PBEsol run on Ca5OSe4 (I-4m2) finished: V/N = 29 Å³/atom
LDA run on CaBeZnTe3 (P3m1) finished: CBM effective mass = 0.13 m_0
r2SCAN run on Sb₄AlNAs₄ (I-4, #82), using the Sb₄GaNAs₄ cell parameters finished: lowest zone-centre optic mode frequency (negative when imaginary) = 59.08 1/cm
BLYP+D3(BJ) run on Ag₂CdGeTe₂Se₂ (C2, #5) finished: E_form = -0.1 eV per atom
HSE06+BSE run on magnesium orthosilicate (Fd-3m, #227), ε_biax = +1% in the (110) plane finished: index of refraction n at a wavelength of 589 nm accounting for electron-hole attraction = 1.746 [experimental value: unstrained Mg2SiO4 (olivine): refractive index = 1.651 (at 589 nm, mean index)]
CHGNet 0.3.0 (machine-learned potential) run on SrGa₄O₇ (C2/c, #15), uniaxial [010] strain of +0.75% finished: total energy per atom referenced to zero strain = 0.232 meV/atom, σ (uniaxial, tension positive) = 0.618 GPa
r2SCAN+rVV10 run on Cu5ZnSe (P4/mmm) finished: E_form = 0.0 eV per atom
HSE12s run on zirconium monosulfide (P4/nmm, #129), ε_biax = +1.6% in the (110) plane, all other strains zero finished: calculated E_gap = 0.0 eV [experimental value: unstrained ZrS (NaCl type, Fm-3m): band gap = 0 eV (a metal, no gap)]